Simulation summary

Within a collision-limit estimate on ωB97M-V//PBE0-D3(BJ), the gas-phase reaction La(OAc)3 → La(OAc)2 + OAc (remark: not checked against measurements; the functionals disagree widely) is found to have a log10 of an upper bound on the high-pressure rate constant in s⁻¹ (200 °C) of -46.6, a log10 of an upper bound on the high-pressure rate constant in s⁻¹ (300 °C) of -35.1 and a log10 of an upper bound on the high-pressure rate constant in s⁻¹ (400 °C) of -27.0.
Within HSE06 on r2SCAN geometries, an O atom (neighbours Ga at 1.86 Å (which has 3 O), Ga at 1.90 Å (5 O), Ga at 1.90 Å (4 O); 2.12 Å from the defect) at an O vacancy (charge +1; the missing O was bonded to 3 Ga; nearest metals Ga at 1.6 Å, Ga at 1.8 Å, Ga at 2.4 Å, Ga at 3.6 Å and Ga at 3.7 Å) in amorphous InGaZnO_x (In/Ga/Zn molar ratio 1/4/1) (remark: not checked against measurements; a learned potential made the glass; this form is never the stable one in HSE06) is found to have an isotropic ¹⁷O hyperfine coupling of -70.5 MHz, a principal ¹⁷O hyperfine value (smallest in size) of -59.2 MHz, a principal ¹⁷O hyperfine value (middle in size) of -59.9 MHz and a principal ¹⁷O hyperfine value (largest in size) of -92.3 MHz.
Within PBEsol + Landauer transport, Si substituting for Al at the Σ3 (112)[1-10] symmetric tilt grain boundary in L12 Al3Sc (1.22 at/nm² of solute) (remark: the same calculation in r2SCAN missed its lab check on pure metals' clean boundaries; may not be converged) is found to have a specific resistance added to the clean boundary's of -0.030 fΩ m², a specific resistance of 1.70 fΩ m², a mean electron reflection probability of 49.0 % and a Landauer conductance per area of 0.2878 ×10¹⁵ S/m².
Within r2SCAN+rVV10, the band of the antisymmetric Si-Cl stretch of Cl bonded to Si (one mode per cell) at the reacting site after the step SiH2Cl2(g) → SiHCl2* + H* (at the two atoms of one dimer (bare Si and bare Si)) on clean Si0.25Ge0.75(001)-2×1 (2.5 nm² per periodic cell) (remark: the product may have lower forms) is found to have a harmonic wavenumber of 560 cm-1.
gaseous SiI (name: iodosilylidyne radical) was studied in PBE0-D3(BJ)//ωB97X-D3(BJ) (remark: not checked against measurements), where its vertical ionization energy equals 7.38 eV, its vertical electron affinity equals 1.38 eV, its adiabatic electron affinity equals 1.57 eV and its anion vertical detachment energy equals 1.67 eV.
A complex of oxygen-site carbon and silicon-site phosphorus (C_O–P_Si) in α-quartz O2Si (P3221, trigonal) (charge 0, spin 1/2, about C1 symmetry, nucleus: O with 2 Si at 1.61 to 1.63 Å, 2.81 Å from the atom with the most spin) was studied in HSE06, where its isotropic ¹⁷O hyperfine coupling a equals -4.56 MHz, its axial ¹⁷O hyperfine coupling b (A∥ = a + 2b) equals -4.26 MHz, its quadrupole coupling eQVzz/h of ¹⁷O equals -5.20 MHz, its field-gradient asymmetry η equals 0.29, its net spin on the atom (in its Voronoi cell) equals 0.024 electrons and its net s spin on the atom (in its PAW sphere) equals 0.001 electrons.
Within optB88-vdW//rev-vdW-DF2, the splitting of Al(CH3)2Cl2* into Al(CH3)Cl2* and CH3* on the Al3Ti(110) surface with aluminum as the outermost layer (remark: the same calculation in rev-vdW-DF2 missed its lab check) is found to have an activation barrier from the adsorbed reactant of 1.04 eV.
C on the Si site at the (113) twin boundary in C54 TiSi2 (solute coverage of one atom per 0.72 nm², a < b < c setting) was studied in r²SCAN (remark: not checked against measurements; the fracture surfaces are metastable), where its Rice-Wang change in the work of separation per solute atom (negative if embrittling) (solute at its most stable site on either fracture surface) equals -0.75 eV, its change in the work of separation per area (solute at its most stable site on either fracture surface) equals -0.17 J/m² and its free-surface segregation energy from a substitutional site in bulk TiSi2 (negative if bound) (solute at its most stable site on either fracture surface) equals -2.57 eV.